Compound, Case, Functional, Remark, Result
Si₃₆F₈O₆₈ model of FSG (SiOF) containing 7 atom % F, "reaction Si-O + H2 → Si-H + H-O of one molecule with one Si-O bond, single site selected for low ETS, d(Si–O) = 1.62 Å, θ(Si–O–Si) = 135°, attacked Si bonded to 1 F + 3 O, leaving O to 2 Si", r2SCAN+rVV10, the glass is a bond-switching model, zero-point correction to the energy of the molecule beside the bond before it reacts (relative to the free gas and the empty glass) 0.03 eV; zero-point correction to the transition-state energy (relative to the free gas and the empty glass) 0.12 eV; zero-point correction to the reaction energy (from the free gas and the empty glass) 0.24 eV
Cu(111) without adsorbates, "one impact of a neutral 50 eV Ar atom, perpendicular impact on a slab at 0 K, lateral offsets of 0.71 and 1.90 Å from two uppermost Cu atoms, depth positive below the highest host atom and negative above", r2SCAN molecular dynamics, "one trajectory, not a mean", kinetic energy of the projectile (at 0.6 fs) 50.02 eV; kinetic energy of the projectile (at 4.6 fs) 50.00 eV; kinetic energy of the projectile (at 8.7 fs) 49.81 eV; kinetic energy of the projectile (at 12.8 fs) 48.90 eV; kinetic energy of the projectile (at 17.7 fs) 40.18 eV; kinetic energy of the projectile (at 20.7 fs) 21.50 eV
Ru_6 cluster on the clean AlN(10-10) surface, no chemical reaction with the support, rev-vdW-DF2, "the same calculation in r2SCAN+rVV10 missed its lab check; a larger cell may hold a lower, longer shape; the program warned about an electronic state; the flat form isn't level", energy of the heaped or upright form less the flat-lying form 0.39 eV
3-atom rhodium cluster on the (110) surface of molybdenum, "most stable structure located, not reacted with the substrate", r2SCAN+rVV10, this method missed its lab check, binding energy per atom against isolated adatoms (positive if bound) 0.10 eV; energy to detach one atom as an isolated adatom 0.23 eV; energy per atom relative to the bulk metal -0.30 eV; binding energy per atom against free atoms (positive if bound) 6.09 eV
amorphous InGaZnO₄ (a-InGaZnO₄), "In atom (with a share of the trapped electrons; neighbours O at 2.08, 2.21, 2.29 and 2.58 Å; nearest metal Ga at 2.59 Å; 3.55 Å from the defect) at interstitial H (charge -1; as a hydroxyl; nearest metals Zn at 2.4 Å, Zn at 2.5 Å, Ga at 2.5 Å, Ga at 2.5 Å and In at 2.8 Å)", r2SCAN ΔSCF, "not checked against measurements; a learned potential made the glass; metals trap two of the electrons, and in HSE06 such forms are almost never as stable as charge +1; without the cell's charged background, about 0.2 eV higher per unit of positive charge", core-level In 3d binding-energy shift (relative to its element's mean in the defect-free film) -0.10 eV
gas-phase dissociative electron attachment e⁻ + RhCp(PH3) → Rh(PH3)⁻ + Cp, -, r2SCAN-D4//ωB97X-D3(BJ), not checked against measurements; a ground state's spin is unsure, thermochemical threshold energy at 0 K 2.53 eV
gas-phase reaction Ta(NEt)F3 → Ta(NEt)F2 + F, -, a collision-limit estimate on ωB97M-V//PBE0-D3(BJ), not checked against measurements, log10 of an upper bound on the high-pressure rate constant in s⁻¹ (200 °C) -51.0; log10 of an upper bound on the high-pressure rate constant in s⁻¹ (300 °C) -39.0; log10 of an upper bound on the high-pressure rate constant in s⁻¹ (400 °C) -30.7
Si-doped wurtzite AlN with Si on 6.25% of cation sites and charge-compensating vacancies on 2.08% of cation sites, "fully relaxed, single Al₄₄Si₃N₄₈ SQS", DFT-LDA, -, static permittivity perpendicular to c (at fixed strain) 8.25; static permittivity along c (at fixed strain) 9.75
Cl atom adsorbed on bare IrO₂(110), surface coverage 0.83 /nm², rev-vdW-DF2, the same calculation in r2SCAN+rVV10 missed its lab check; the thin slab distorts, adsorption energy (negative if bound) -3.41 eV; adsorption energy (against half a free Cl2 molecule) -1.99 eV
reaction Al(acac)(CH3)* → Al(CH3)* + acac* on Al-terminated RuAl(100), acac: acetylacetonate, harmonic transition-state theory on rev-vdW-DF2, this method missed its lab check on barriers, "log10 of the forward rate constant in s⁻¹ (200 °C) -7.9; log10 of the forward rate constant in s⁻¹ (300 °C) -3.7; log10 of the forward rate constant in s⁻¹ (400 °C) -0.8; log10 of the backward rate constant in s⁻¹ (300 °C, per site at unit coverages) 12.5"
adsorbed SiCl₂I₂ on Si-terminated TaSi₂(10-12), -, rev-vdW-DF2, -, zero-point energy change on adsorption 0.01 eV; net Bader charge on the adsorbate -0.07 e; work function change on adsorption (one adsorbate per 1.53 nm²) -0.36 eV; highest harmonic wavenumber of the adsorbate 560 cm-1
Al-decorated (11-23)[1-100] symmetric tilt grain boundary in hcp Ru, number of solute atoms per unit GB area = 1.21 nm⁻², DFT (r2SCAN), this method missed its lab check, segregation energy from its most stable site in bulk Ru (negative if bound) (most stable site) -0.79 eV
ionizing collision of an electron with a free (COF)₂ molecule producing OCFCO + F⁺ + 2e, parent molecule: oxalyl fluoride, ωB97M-V//ωB97X-D3(BJ), -, thermochemical threshold energy at 0 K 22.40 eV
ionizing collision of an electron with a free SeHCl molecule producing SeH + Cl⁺ + 2e, -, ωB97M-V//ωB97X-D3(BJ), not checked against measurements, thermochemical threshold energy at 0 K 15.48 eV
"ClF₃ on dehydrated amorphous SiO₂ with strained, exposed Si and 1.4 free OH/nm²", "non-dissociative adsorption, θ = 0.69 nm⁻²", RPBE-D3//r2SCAN+rVV10, "the same calculation in r2SCAN+rVV10 missed its lab check; one small patch, and a learned potential made the glass; the surface is metastable, as it has a lower form; at best metastable, as a reacted form is lower in r2SCAN+rVV10", adsorption energy (negative if bound) -0.37 eV
gas-phase reaction cyclo[CH(CH3)CH2CH2CH2CH2CH2] → cyclo[CH(CH3)CH2CH2CHCHCH2] + H2, -, ωB97M-V//PBE0-D3(BJ), not checked against measurements, reaction enthalpy at 298 K 123.1 kJ/mol